NaGdRu3Si3 (P4/nmm) / a learned potential, on slabs that it relaxed and DFT didn't / mean surface energy γ of the equilibrium morphology (slabs relaxed by ML force field, not by DFT) 0.76 J/m^2 / percentage area of the dominant form in the equilibrium habit, from slabs optimised with a machine-learned interatomic potential and not DFT 77 % / Wulff shape flatness (MLIP-relaxed slabs, no DFT relaxation) 6.13 / equilibrium morphology elongation (slabs optimised with an ML potential, not with DFT) 1 / ECS sphericity from MLFF-relaxed slabs without DFT relaxation 0.56
Al5Re2Li (P4/mmm), face: (0 0 1) / a learned potential, on slabs that it relaxed and DFT didn't / mean surface energy γ of the equilibrium morphology (slabs relaxed by ML force field, not by DFT) 1.73 J/m^2 / percentage area of the dominant form in the equilibrium habit, from slabs optimised with a machine-learned interatomic potential and not DFT 29 % / Wulff shape flatness (MLIP-relaxed slabs, no DFT relaxation) 1.26 / equilibrium morphology elongation (slabs optimised with an ML potential, not with DFT) 1 / ECS sphericity from MLFF-relaxed slabs without DFT relaxation 0.93 / area fraction of {001} facets in the Wulff shape (MLIP-relaxed slabs, no DFT relaxation) 29 %
RuVSi (Pnma), face: (1 1 2) / a learned potential, on slabs that it relaxed and DFT didn't / mean surface energy γ of the equilibrium morphology (slabs relaxed by ML force field, not by DFT) 2.61 J/m^2 / percentage area of the dominant form in the equilibrium habit, from slabs optimised with a machine-learned interatomic potential and not DFT 25 % / Wulff shape flatness (MLIP-relaxed slabs, no DFT relaxation) 1.07 / equilibrium morphology elongation (slabs optimised with an ML potential, not with DFT) 1.01 / ECS sphericity from MLFF-relaxed slabs without DFT relaxation 0.97 / area fraction of {112} facets in the Wulff shape (MLIP-relaxed slabs, no DFT relaxation) 25 %
Mo7S13 (Pmma) / a learned potential, on slabs that it relaxed and DFT didn't / mean surface energy γ of the equilibrium morphology (slabs relaxed by ML force field, not by DFT) 0.50 J/m^2 / percentage area of the dominant form in the equilibrium habit, from slabs optimised with a machine-learned interatomic potential and not DFT 73 % / Wulff shape flatness (MLIP-relaxed slabs, no DFT relaxation) 4.8 / equilibrium morphology elongation (slabs optimised with an ML potential, not with DFT) 1.22 / ECS sphericity from MLFF-relaxed slabs without DFT relaxation 0.59
Ga13Cs3As10 (R-3) / a learned potential, on slabs that it relaxed and DFT didn't / mean surface energy γ of the equilibrium morphology (slabs relaxed by ML force field, not by DFT) 0.66 J/m^2 / percentage area of the dominant form in the equilibrium habit, from slabs optimised with a machine-learned interatomic potential and not DFT 19 % / Wulff shape flatness (MLIP-relaxed slabs, no DFT relaxation) 1.08 / equilibrium morphology elongation (slabs optimised with an ML potential, not with DFT) 1 / ECS sphericity from MLFF-relaxed slabs without DFT relaxation 0.96
orthorhombic caesium molybdate / a learned potential, on slabs that it relaxed and DFT didn't / mean surface energy γ of the equilibrium morphology (slabs relaxed by ML force field, not by DFT) 0.29 J/m^2 / percentage area of the dominant form in the equilibrium habit, from slabs optimised with a machine-learned interatomic potential and not DFT 26 % / Wulff shape flatness (MLIP-relaxed slabs, no DFT relaxation) 1.15 / equilibrium morphology elongation (slabs optimised with an ML potential, not with DFT) 1.04 / ECS sphericity from MLFF-relaxed slabs without DFT relaxation 0.95
Al3BaK2Si3 (P63/mcm), face: (0 0 1) / a learned potential, on slabs that it relaxed and DFT didn't / mean surface energy γ of the equilibrium morphology (slabs relaxed by ML force field, not by DFT) 0.79 J/m^2 / percentage area of the dominant form in the equilibrium habit, from slabs optimised with a machine-learned interatomic potential and not DFT 29 % / Wulff shape flatness (MLIP-relaxed slabs, no DFT relaxation) 1.27 / equilibrium morphology elongation (slabs optimised with an ML potential, not with DFT) 1 / ECS sphericity from MLFF-relaxed slabs without DFT relaxation 0.96 / area fraction of {001} facets in the Wulff shape (MLIP-relaxed slabs, no DFT relaxation) 16 %
CrAl3O6 (P21/m) / a learned potential, on slabs that it relaxed and DFT didn't / mean surface energy γ of the equilibrium morphology (slabs relaxed by ML force field, not by DFT) 1.22 J/m^2 / percentage area of the dominant form in the equilibrium habit, from slabs optimised with a machine-learned interatomic potential and not DFT 52 % / Wulff shape flatness (MLIP-relaxed slabs, no DFT relaxation) 1.4 / equilibrium morphology elongation (slabs optimised with an ML potential, not with DFT) 1.13 / ECS sphericity from MLFF-relaxed slabs without DFT relaxation 0.81
potassium phosphate tribasic (P213) / a learned potential, on slabs that it relaxed and DFT didn't / mean surface energy γ of the equilibrium morphology (slabs relaxed by ML force field, not by DFT) 0.46 J/m^2 / percentage area of the dominant form in the equilibrium habit, from slabs optimised with a machine-learned interatomic potential and not DFT 73 % / Wulff shape flatness (MLIP-relaxed slabs, no DFT relaxation) 1 / equilibrium morphology elongation (slabs optimised with an ML potential, not with DFT) 1 / ECS sphericity from MLFF-relaxed slabs without DFT relaxation 0.95
Hf7In2N8 (P-3m1) / a learned potential, on slabs that it relaxed and DFT didn't / mean surface energy γ of the equilibrium morphology (slabs relaxed by ML force field, not by DFT) 0.88 J/m^2 / percentage area of the dominant form in the equilibrium habit, from slabs optimised with a machine-learned interatomic potential and not DFT 70 % / Wulff shape flatness (MLIP-relaxed slabs, no DFT relaxation) 4.57 / equilibrium morphology elongation (slabs optimised with an ML potential, not with DFT) 1 / ECS sphericity from MLFF-relaxed slabs without DFT relaxation 0.62
monoclinic InGaO3 (C2/m) / a learned potential, on slabs that it relaxed and DFT didn't / mean surface energy γ of the equilibrium morphology (slabs relaxed by ML force field, not by DFT) 1.10 J/m^2 / percentage area of the dominant form in the equilibrium habit, from slabs optimised with a machine-learned interatomic potential and not DFT 47 % / Wulff shape flatness (MLIP-relaxed slabs, no DFT relaxation) 1.85 / equilibrium morphology elongation (slabs optimised with an ML potential, not with DFT) 1.2 / ECS sphericity from MLFF-relaxed slabs without DFT relaxation 0.82
Fe13Y8Ba2 (P-3m1) / a learned potential, on slabs that it relaxed and DFT didn't / mean surface energy γ of the equilibrium morphology (slabs relaxed by ML force field, not by DFT) 0.53 J/m^2 / percentage area of the dominant form in the equilibrium habit, from slabs optimised with a machine-learned interatomic potential and not DFT 71 % / Wulff shape flatness (MLIP-relaxed slabs, no DFT relaxation) 4.58 / equilibrium morphology elongation (slabs optimised with an ML potential, not with DFT) 1 / ECS sphericity from MLFF-relaxed slabs without DFT relaxation 0.64
BaPdCu (Imma) / a learned potential, on slabs that it relaxed and DFT didn't / mean surface energy γ of the equilibrium morphology (slabs relaxed by ML force field, not by DFT) 0.64 J/m^2 / percentage area of the dominant form in the equilibrium habit, from slabs optimised with a machine-learned interatomic potential and not DFT 18 % / Wulff shape flatness (MLIP-relaxed slabs, no DFT relaxation) 1.03 / equilibrium morphology elongation (slabs optimised with an ML potential, not with DFT) 1.02 / ECS sphericity from MLFF-relaxed slabs without DFT relaxation 0.97
IrLaCs3O6 (R-3c) / a learned potential, on slabs that it relaxed and DFT didn't / mean surface energy γ of the equilibrium morphology (slabs relaxed by ML force field, not by DFT) 0.47 J/m^2 / percentage area of the dominant form in the equilibrium habit, from slabs optimised with a machine-learned interatomic potential and not DFT 68 % / Wulff shape flatness (MLIP-relaxed slabs, no DFT relaxation) 1 / equilibrium morphology elongation (slabs optimised with an ML potential, not with DFT) 2.57 / ECS sphericity from MLFF-relaxed slabs without DFT relaxation 0.84
SnLa4O4Cl2 (I4/mmm) / a learned potential, on slabs that it relaxed and DFT didn't / mean surface energy γ of the equilibrium morphology (slabs relaxed by ML force field, not by DFT) 0.62 J/m^2 / percentage area of the dominant form in the equilibrium habit, from slabs optimised with a machine-learned interatomic potential and not DFT 48 % / Wulff shape flatness (MLIP-relaxed slabs, no DFT relaxation) 2.61 / equilibrium morphology elongation (slabs optimised with an ML potential, not with DFT) 1 / ECS sphericity from MLFF-relaxed slabs without DFT relaxation 0.80
LiAsTeO6 (P-31c), face: (0 0 1) / a learned potential, on slabs that it relaxed and DFT didn't / mean surface energy γ of the equilibrium morphology (slabs relaxed by ML force field, not by DFT) 0.72 J/m^2 / percentage area of the dominant form in the equilibrium habit, from slabs optimised with a machine-learned interatomic potential and not DFT 47 % / Wulff shape flatness (MLIP-relaxed slabs, no DFT relaxation) 2.97 / equilibrium morphology elongation (slabs optimised with an ML potential, not with DFT) 1 / ECS sphericity from MLFF-relaxed slabs without DFT relaxation 0.78 / area fraction of {001} facets in the Wulff shape (MLIP-relaxed slabs, no DFT relaxation) 47 %